{"formula": "Ta-W compound TaW", "sg": "P21/m, No. 11", "xc": "r2SCAN meta-GGA", "density [g/cm³]": 18.02, "avg. NN distance rNN [Å]": 2.764, "lattice constant a [Å]": 2.825, "cell parameter along the b axis [Å]": 4.546, "length of lattice vector c [Å]": 5.327, "cell angle beta (conventional cell) [degrees]": 100.7}
{"formula": "V-W compound VW", "sg": "Fd-3m, No. 227", "case": "SL with (m, n) = (2, 2)", "xc": "r2SCAN meta-GGA", "density [g/cm³]": 13.37, "avg. NN distance rNN [Å]": 2.665, "lattice constant a [Å]": 6.156, "average bond length from W to its 8 closest atoms [Å]": 2.665, "average bond length from V to its 8 closest atoms [Å]": 2.665}
{"formula": "CaAgGe (calcium silver germanide)", "sg": "P63/mmc, No. 194", "xc": "r2SCAN meta-GGA", "density [g/cm³]": 5.606, "avg. NN distance rNN [Å]": 2.820, "lattice constant a [Å]": 4.559, "length of lattice vector c [Å]": 7.260, "average distance from the Ag site to its 3 nearest neighbors [Å]": 2.632}
{"formula": "In2GaGe3 (indium gallium germanide)", "sg": "Pm, No. 6", "xc": "DFT (PBEsol)", "density [g/cm³]": 6.903, "avg. NN distance rNN [Å]": 2.839, "average bond length from Ga to its 13 closest atoms [Å]": 3.154, "average bond length from Ge to its 13 closest atoms [Å]": 3.160}
{"formula": "Hf-Ag compound HfAg5", "sg": "P-62m, No. 189", "xc": "r2SCAN meta-GGA", "density [g/cm³]": 11.19, "avg. NN distance rNN [Å]": 2.889, "lattice constant a [Å]": 5.014, "length of lattice vector c [Å]": 4.894, "average distance from the Hf site to its 12 nearest neighbors [Å]": 2.927}
{"formula": "ordered Ca2Ta0.5Nb0.5As3", "sg": "C2, No. 5", "xc": "r2SCAN meta-GGA", "density [g/cm³]": 4.345, "avg. NN distance rNN [Å]": 2.626, "lattice constant a [Å]": 12.49, "cell parameter along the b axis [Å]": 8.306, "length of lattice vector c [Å]": 7.212, "cell angle beta (conventional cell) [degrees]": 115.5}
{"formula": "MnBeZn2O4 (manganese beryllium zinc oxide)", "sg": "I-42m, No. 121", "xc": "HSE06 hybrid DFT", "density [g/cm³]": 5.035, "avg. NN distance rNN [Å]": 1.792, "lattice constant a [Å]": 4.484, "length of lattice vector c [Å]": 8.488, "average distance from the Mn site to its 4 nearest neighbors [Å]": 2.057}
{"formula": "Li2PbSe2 (lithium lead selenide)", "sg": "P-3m1, No. 164", "xc": "HSE06 hybrid DFT", "density [g/cm³]": 5.537, "avg. NN distance rNN [Å]": 2.693, "lattice constant a [Å]": 4.299, "length of lattice vector c [Å]": 7.103, "average distance from the Li site to its 7 nearest neighbors [Å]": 2.799}
{"formula": "ordered HgS0.75Se0.25", "sg": "Cm, No. 8", "xc": "r2SCAN meta-GGA", "density [g/cm³]": 7.548, "avg. NN distance rNN [Å]": 2.576, "lattice constant a [Å]": 14.06, "cell parameter along the b axis [Å]": 4.235, "length of lattice vector c [Å]": 7.335, "cell angle beta (conventional cell) [degrees]": 100.0}
{"formula": "ordered Hg0.25Zn0.75Se0.75Te0.25", "sg": "R3m, No. 160", "xc": "r2SCAN meta-GGA", "density [g/cm³]": 6.140, "avg. NN distance rNN [Å]": 2.488, "lattice constant a [Å]": 4.171, "length of lattice vector c [Å]": 41.00, "average distance from the Hg site to its 4 nearest neighbors [Å]": 2.680}
{"formula": "NbTa2W3", "sg": "Cmm2", "xc": "r2SCAN meta-GGA", "density [g/cm³]": 16.52, "avg. NN distance rNN [Å]": 2.754, "lattice constant a [Å]": 3.213, "cell parameter along the b axis [Å]": 4.574, "length of lattice vector c [Å]": 13.76, "average distance from the Nb site to its 14 nearest neighbors [Å]": 3.011}
{"formula": "Mg-Sc-Pd-Zn compound Mg5ScPd3Zn3", "sg": "Imm2, No. 44", "xc": "r2SCAN meta-GGA", "density [g/cm³]": 5.640, "avg. NN distance rNN [Å]": 2.758, "lattice constant a [Å]": 4.571, "cell parameter along the b axis [Å]": 13.66, "length of lattice vector c [Å]": 6.431, "average bond length from Sc to its 8 closest atoms [Å]": 2.792}
{"formula": "Li3H3I2ClBr3", "sg": "Cm", "xc": "r2SCAN meta-GGA", "density [g/cm³]": 2.954, "avg. NN distance rNN [Å]": 1.999, "lattice constant a [Å]": 7.279, "cell parameter along the b axis [Å]": 12.76, "length of lattice vector c [Å]": 7.560, "cell angle beta (conventional cell) [degrees]": 117.7}
{"formula": "ZrHf2S3Te3", "sg": "P3m1, No. 156", "xc": "r2SCAN+rVV10", "density [g/cm³]": 6.470, "avg. NN distance rNN [Å]": 2.701, "lattice constant a [Å]": 3.785, "length of lattice vector c [Å]": 19.18, "average distance from the Zr site to its 6 nearest neighbors [Å]": 2.730}
{"formula": "Pb3HgSe4 (lead mercury selenide)", "sg": "P4/mmm, No. 123", "xc": "r2SCAN meta-GGA", "density [g/cm³]": 8.396, "avg. NN distance rNN [Å]": 2.942, "lattice constant a [Å]": 4.320, "length of lattice vector c [Å]": 12.06, "average distance from the Hg site to its 6 nearest neighbors [Å]": 2.996}
{"formula": "Ag2CuBiO4", "sg": "P1", "xc": "DFT (PBEsol)", "density [g/cm³]": 7.853, "avg. NN distance rNN [Å]": 2.025, "lattice constant a [Å]": 4.314, "cell parameter along the b axis [Å]": 5.585, "length of lattice vector c [Å]": 5.922, "average distance from the Bi site to its 4 nearest neighbors [Å]": 2.147}